r2SCAN+rVV10 run on a free-standing (100) film of 8 cation layers cut from tetragonal (P42/nmc) ZrO2, indexed on a 3.6 × 3.6 × 5.2 Å cell, with 3 HF taken up on each face per 37 Å² cell (remark: not checked against measurements; it may have no barrier to the lower form; sensitive to the arrangement of H; only metastable) finished: interplanar spacing of cation planes 1 and 2, indexed from the surface with the higher vacuum energy level = 1.753 angstrom, interplanar spacing of cation planes 2 and 3, indexed from the surface with the higher vacuum energy level = 1.808 angstrom, interplanar spacing of cation planes 3 and 4, indexed from the surface with the higher vacuum energy level = 1.783 angstrom, interplanar spacing of cation planes 4 and 5, indexed from the surface with the higher vacuum energy level = 1.803 angstrom, interplanar spacing of cation planes 5 and 6, indexed from the surface with the higher vacuum energy level = 1.834 angstrom, interplanar spacing of cation planes 6 and 7, indexed from the surface with the higher vacuum energy level = 1.838 angstrom
r2SCAN+rVV10 run on free-standing (101) slab of tetragonal (P42/nmc) HfO₂ with 5 cation layers, indexed on a 3.6 × 3.6 × 5.2 Å cell, at +1.5% biaxial strain, bare (remark: not checked against measurements; it may have no barrier to the lower form; only metastable) finished: vertical distance from cation layer 1 to cation layer 2, counted from the surface and averaged over the upper and lower faces = 2.852 angstrom, vertical distance from cation layer 2 to cation layer 3, counted from the surface and averaged over the upper and lower faces = 2.877 angstrom
r2SCAN+rVV10 run on free-standing (112) slab of tetragonal (P42/nmc) Hf₀.₅Zr₀.₅O₂ with 8 cation layers, indexed on a 3.6 × 3.6 × 5.2 Å cell, Hf and Zr in alternate planes, with 2 × (O replaced by 2 F) on each face per 37 Å² cell (remark: not checked against measurements) finished: vertical distance from cation layer 1 to cation layer 2, counted from the surface and averaged over the upper and lower faces = 1.717 angstrom, vertical distance from cation layer 2 to cation layer 3, counted from the surface and averaged over the upper and lower faces = 1.918 angstrom, vertical distance from cation layer 3 to cation layer 4, counted from the surface and averaged over the upper and lower faces = 1.794 angstrom, vertical distance from cation layer 4 to cation layer 5, counted from the surface and averaged over the upper and lower faces = 1.861 angstrom